DFT results

At the DFT (PBEsol) level, F diffusion along the (10-11)[1-210] symmetric tilt grain boundary in hcp Ru (remark: the same calculation in r2SCAN missed its lab check) shows an energy of substitutional F relative to the lowest-energy F configuration there of 0.00 eV, an E(F_Ru + V_Ru pair) − E(most stable F state there) of 0.78 eV and a relative energy of interstitial F, referenced to the most stable F state there of 0.75 eV.
At the HSE06 on r2SCAN geometries level, an O atom (bonded to 2 Ga and 2 Zn; 2.60 Å from the defect) at interstitial H (charge -1; as H on metal; nearest metals Ga at 1.6 Å, Zn at 1.8 Å, Ga at 2.8 Å, Ga at 2.9 Å and Ga at 3.0 Å) in amorphous indium gallium zinc oxide with an atomic ratio of In:Ga:Zn = 1:4:1 (remark: such values missed their lab check; a learned potential made the glass; usually not the lowest form at this charge) shows a nuclear quadrupole coupling constant C_Q of ¹⁷O of 3.96 MHz.
At the one-shot HSE06 on r2SCAN+rVV10 orbitals and geometries level, a substrate-free Hf0.5Zr0.5O2 film 6 cation layers thick, cut parallel to the (001) plane of the monoclinic P21/c crystal (Hf and Zr in alternate planes, 2×1 cell, bare, doped with 1 Ta for Hf and 1 N for O per 53 Å² cell, dopants in the outermost cation layer at the face with the lower vacuum level before doping) (remark: the same calculation in r2SCAN+rVV10 missed its lab check) shows a ΔE_seg from the slab center, negative if favorable of -0.649 eV per Ta.
At the r2SCAN on r2SCAN+rVV10 geometries level, a C atom (in C13H17HfO; bonded to 3 C and Hf; one of 2 alike) of reacted Hf(MeCp)2Me(OMe) (split into C13H17HfO (on O) and CH3 (on Cu)) on pristine Cu2O (111) facet (coverage 0.81 × 10¹⁴ cm⁻²) (remark: another termination may be more stable; the surface is metastable, as it has a lower form; includes a rearrangement of the slab; other products may be lower; less sure, as electrons probably drifted into a level that the hole pulls down) shows a Bader charge of C with the core hole (hole charge included) of -1.25 e and a core-hole-induced increase in the adsorbate's Bader electron count (overestimates CT) of 0.18.